Sn$_{2}$Rb$_{2}$S$_{5}$ [Cmcm]; r2SCAN+rVV10; theoretical Kane energy of the transition across the least direct gap: 0.00 eV
NbTiSbO$_{6}$ [P-1]; r²SCAN; theoretical Kane energy of the transition across the least direct gap: 0.00 eV
In$_{5}$K$_{3}$Se$_{8}$ [P422]; r2SCAN+rVV10; volume: 27.7 Å³ per atom
Na2Ni3S4 [Fddd]; r2SCAN, of the electrons alone, at long wavelengths; refractive index: 2.842; birefringence: 0.457
NaN [I-4m2]; r²SCAN; formation energy: 0.01 eV per atom
Ti$_{3}$Be$_{2}$N$_{4}$ [R-3m]; GGA-PBE; volume: 8.6 Å³ per atom
Ga$_{2}$Mg$_{2}$Se$_{5}$ [Imm2]; r²SCAN; mean energy of the longitudinal polar phonons: 32 meV
AgBiCdF6 [P-6]; HSE06; theoretical band gap: 4.97 eV
lithium orthoniobate (Li$_{3}$NbO$_{4}$) [Pmn2$_{1}$]; r2SCAN, for one domain at 0 K; size of the longitudinal piezoelectric coefficient d along c: 43.6 pC/N
BiBa$_{2}$Br [R-3m]; r2SCAN+rVV10; theoretical band gap: 0.99 eV
PbTh$_{3}$Sb$_{2}$ [P-3m1]; GGA-PBEsol; density: 10.01 g/cm³; states at Fermi level: 0.68 per eV per atom
CaHf(BO3)2 [R-3]; HSE06; theoretical least direct gap: 6.98 eV